DFT results

Calculations on MgKBr$_{3}$ (space group Pnma) with G0W0@r2SCAN, before the exciton yield a computed G₀W₀ quasiparticle gap (excitonic effects neglected) of 6.37 eV.
Calculations on Rh4Pt2BeAl6 (space group R-3m) with DFT (r2SCAN) yield a crystal density of 8.98 g/cm³, an energy relative to the most stable decomposition products of 18 meV/atom, a cohesive energy E$_{c}$ of 5.57 eV/atom and an electronic DOS g(E$_{F}$) of 0.12 per eV per atom.
With DFT (r2SCAN), we obtain for sodium tellurite (space group P2$_{1}$) a crystal density of 4.17 g/cm³ and a cohesive energy E$_{c}$ of 3.77 eV/atom.
Calculations on Na$_{3}$Si$_{5}$B$_{3}$O$_{16}$ (space group P2$_{1}$) with DD-r2SCANH yield an E$_{g}$^dir − E$_{g}$ (DD-r2SCANH) of 0.00 eV.
Calculations on NiCs$_{3}$SiO$_{5}$ (space group P2$_{1}$) with r2SCAN+U yield a V/N of 22.9 Å3/atom.
Calculations on MnNa$_{2}$KF$_{6}$ (space group P-3) with r2SCAN+U yield a formation energy per atom of -2.90 eV/atom.
With r2SCAN+rVV10, we obtain for CrNa$_{2}$Te$_{2}$ (space group C2/m) a largest local moment of 3.54 Bohr magnetons, a magnetization of 0.00 T and a ferromagnetic stabilization energy relative to the lowest competing magnetic order of -31 meV per magnetic atom.
Calculations on Mn$_{2}$O$_{4}$H (space group Cc) with r2SCAN+U yield a largest local moment of 3.16 Bohr magnetons, a magnetization of 1.34 T, a spin polarization ratio at the Fermi energy (absolute value) of 100 % and a ferromagnetic stabilization energy relative to the lowest competing magnetic order of 52 meV per magnetic atom.